First-principles data

Compound, Space group, System, Method, Remark, Result
the reaction CoCp(CO)2* → Co(cyclo[CCHCHCHCH])(CO)2* + H* on Si-terminated CoSi2(111) precovered with 8.1 Cl per nm², -, 1.49 nm² cell, r2SCAN+rVV10//rev-vdW-DF2, "the same calculation in rev-vdW-DF2 missed its lab check on clean surfaces' barriers; the surface itself rearranges; the layer rearranges into a higher form than its reference, and a lower one may exist", barrier height from the adsorbed reactant to the transition state 2.47 eV; transition-state energy relative to the gas-phase reactant 1.93 eV
Mg substituting for Ni at the Σ3 (111)[11̄0] symmetric tilt grain boundary in NiAl with the CsCl structure, -, solute coverage of one atom per 0.57 nm², RPBE, not checked against measurements, "minimum segregation energy over all sites, relative to a substitutional site in bulk NiAl (negative if bound) -0.33 eV"
wurtzite-type Al₀.₆₇Sc₀.₃₃N(0001) capacitor with Ti-terminated TiN(111) electrodes at zero bias, -, "8 cation planes thick, ordered alloy with zigzag chains of the rarer cation, rock-salt TiN strained to fit the film, abrupt single-domain model, polarized from bottom to top, with one N vacancy in the outermost layer at the top interface, one per 55 Å², neutral cell", r2SCAN+rVV10, not checked against measurements; the electrode is strained by up to 5.6%, "uncorrected vacancy formation energy referenced to N₂ at 0 K 3.37 eV; defect-induced Bader electron gain of the bottom electrode's own atoms 0.09; excess Bader electron count due to the defect, summed over the top electrode's own atoms -0.22"
elementary reaction SiH₂I₂* → SiHI₂* + H* on the Si-terminated (111) surface of C54-phase TiSi₂ at a preadsorbed F coverage of 15.4 nm⁻², -, surface cell area 1.36 nm², RPBE//rev-vdW-DF2, "the surface itself rearranges; the layer rearranges into a lower form than its reference; the layer has a lower arrangement that the search missed; counts from the reactant's rearranged layer; the top may be too high, as its layer is in a higher form than the reactant's; may include a further rebuilding of the surface; the reactant is unbound in this method, so this means little", barrier height from the adsorbed reactant to the transition state 1.33 eV
OH-terminated anatase TiO₂(001) with 4.7 terminal OH groups per nm², -, "reaction O-H* + SiH(NMe2)3 → O-SiH(NMe2)2* + HNMe2 (first ligand exchange), 1.28 nm² surface cell", RPBE//r2SCAN+rVV10, not checked against measurements, "reaction energy from separated reactants to separated products -0.51 eV; reaction energy ΔE, separated reactants → separated products, at the most favorable site found -0.55 eV; energy change from separated reactants to products still adsorbed on the surface 0.20 eV; desorption energy E_des (gaseous product) -0.70 eV"
amorphous In-Ga mixed oxide with a molar In-to-Ga ratio of 1:1, -, "In atom (bonded to 6 O at 2.01 to 2.56 Å), quenched, defect-free, sample ID 7", DFT (r2SCAN), "such values missed their lab check, which had only other elements; a learned potential made the glass", C_Q (e²qQ/h) of ¹¹⁵In -500 MHz; EFG asymmetry parameter η 0.11
diffusion of the pair of substitutional Ta and a vacancy on Al sites along the Σ5 (310)[001] symmetric tilt grain boundary in CsCl-type IrAl, -, -, DFT (PBEsol), not checked against measurements, energy change on moving the defect from bulk IrAl to the boundary (negative if energetically favourable) -1.22 eV
calcium monosilicide, Cmcm, complex formed by a Ca-site vacancy and O at an interstitial site, DFT (r2SCAN), "not checked against measurements; only metastable, as the same atoms are lower as a pair", "formation energy relative to the most stable O site in the extreme Ca-rich limit, where a native defect has zero formation energy 3.65 eV; formation energy relative to the most stable O site in the extreme Si-rich limit, where a native defect has zero formation energy 0.51 eV; relative formation energy of O (most stable site = 0) at chemical potentials midway between the two limits 1.80 eV"
cubic diamond (carbon), -, "substitutional Ag, total spin moment of 2 μB in the -1 charge state and 1 μB in the -2 charge state", hybrid DFT (HSE06), the spin is unsure; such energies were too low in their lab check, vertical emission energy for recombination of a conduction band electron with the defect in charge state -1 0.79 eV; vertical absorption energy for exciting an electron from the defect at charge -2 to the conduction band 1.03 eV; vertical emission energy for radiative hole capture at charge state -2 4.27 eV; vertical absorption energy for exciting a valence band electron to the defect at charge -1 4.50 eV
bare m-HfO₂(001) surface, -, "Si atom (bonded to 4 F, and to O of the surface) of intact adsorbed SiF4, adsorbate coverage of 0.95 per nm²", r2SCAN on r2SCAN+rVV10 geometries, "the surface is metastable, as it has a lower form; at best metastable, as a reacted form is lower; a bond of the surface opens", "ground-state partial charge on Si from Bader analysis 3.26 e; Bader charge on Si in the core-hole state, including the charge of the hole 3.52 e; change in adsorbate Bader electron population from the ground state to the core-hole state (overestimates electron transfer) 0.33"
gaseous Ru(PF3)5⁺, -, "doublet, cation of: pentakis(trifluorophosphine)ruthenium", ωB97X-D3(BJ), -, zero-point energy 1.546 eV
perovskite modification of LaLuO₃, -, "(110) film, biaxial ε_∥ = -2%, SG Pnma", r2SCAN+rVV10, not checked against measurements, energy of the strained cell relative to the stress-free cell 24.0 meV per formula unit; ⟨σ_∥⟩ (tension positive) -3.6 GPa